Simulation summary

We ran DFT (r2SCAN) on AlTaO4 (I41/a) and found that its shear modulus is 83 GPa and its Young's modulus is 225 GPa.
We ran r2SCAN+rVV10 on Li1 S2 Tb1 (R-3m) and found that its density is 4.71 g/cm³ and its energy above competing phases is -40 meV/atom.